{"compound": "CaLa₂MgRu intermetallic", "space_group": "P4/mmm, no. 123", "system": "99Ru Mössbauer spectrum", "method": "r²SCAN", "ruthenium isomer shift referenced to metallic ruthenium [mm/s]": -0.04, "e²qQ for Ru [mm/s]": -1.32, "electric field gradient (EFG) Vzz at ruthenium nuclei [×10²¹ V/m²]": -17.1, "(Vxx − Vyy)/Vzz at the Ru site": 0.00}
{"compound": "Ta₃Ru intermetallic", "space_group": "P4/mmm, no. 123", "system": "99Ru Mössbauer spectrum", "method": "r²SCAN", "ruthenium isomer shift referenced to metallic ruthenium [mm/s]": -0.05, "e²qQ for Ru [mm/s]": -0.54, "electric field gradient (EFG) Vzz at ruthenium nuclei [×10²¹ V/m²]": -6.93, "(Vxx − Vyy)/Vzz at the Ru site": 0.00}
{"compound": "CaRuRh₂Ga₄ intermetallic", "space_group": "R3̄m, no. 166", "system": "99Ru Mössbauer spectrum", "method": "r²SCAN", "ruthenium isomer shift referenced to metallic ruthenium [mm/s]": -0.67, "e²qQ for Ru [mm/s]": -0.20, "electric field gradient (EFG) Vzz at ruthenium nuclei [×10²¹ V/m²]": -2.64, "(Vxx − Vyy)/Vzz at the Ru site": 0.00}
{"compound": "LaRuGa₂ intermetallic", "space_group": "Pnma, no. 62", "system": "99Ru Mössbauer spectrum", "method": "r²SCAN", "ruthenium isomer shift referenced to metallic ruthenium [mm/s]": -0.37, "e²qQ for Ru [mm/s]": 0.44, "electric field gradient (EFG) Vzz at ruthenium nuclei [×10²¹ V/m²]": 5.69, "(Vxx − Vyy)/Vzz at the Ru site": 0.38}
{"compound": "La₆RuPdPt₂ intermetallic", "space_group": "R3, no. 146", "system": "99Ru Mössbauer spectrum", "method": "r²SCAN", "ruthenium isomer shift referenced to metallic ruthenium [mm/s]": 0.33, "e²qQ for Ru [mm/s]": -0.30, "electric field gradient (EFG) Vzz at ruthenium nuclei [×10²¹ V/m²]": -3.83, "(Vxx − Vyy)/Vzz at the Ru site": 0.00}
{"compound": "strontium ruthenium rhodium antimonide SrRuRhSb₂", "space_group": "I4̄m2, no. 119", "system": "99Ru Mössbauer spectrum", "method": "r²SCAN", "ruthenium isomer shift referenced to metallic ruthenium [mm/s]": -0.67, "e²qQ for Ru [mm/s]": -0.23, "electric field gradient (EFG) Vzz at ruthenium nuclei [×10²¹ V/m²]": -2.97, "(Vxx − Vyy)/Vzz at the Ru site": 0.00}
{"compound": "ruthenium rhodium antimonide RuRhSb₆", "space_group": "C2/m, no. 12", "system": "99Ru Mössbauer spectrum", "method": "r²SCAN+rVV10", "ruthenium isomer shift referenced to metallic ruthenium [mm/s]": -0.46, "e²qQ for Ru [mm/s]": 0.30, "electric field gradient (EFG) Vzz at ruthenium nuclei [×10²¹ V/m²]": 3.82, "(Vxx − Vyy)/Vzz at the Ru site": 0.13}
{"compound": "lanthanum manganese ruthenium germanide LaMnRuGe₂", "space_group": "I4̄m2, no. 119", "system": "99Ru Mössbauer spectrum", "method": "r²SCAN", "ruthenium isomer shift referenced to metallic ruthenium [mm/s]": -0.43, "e²qQ for Ru [mm/s]": -0.11, "electric field gradient (EFG) Vzz at ruthenium nuclei [×10²¹ V/m²]": -1.36, "(Vxx − Vyy)/Vzz at the Ru site": 0.00}